crystal; system; method; remark; mean static electronic polarizability ⟨α⟩ [Å^3]
gaseous Mo(C2H4)(CO)5; name: pentacarbonyl(ethylene)molybdenum; ωB97M-V without VV10//ωB97X-D3(BJ); not checked against measurements; 22.2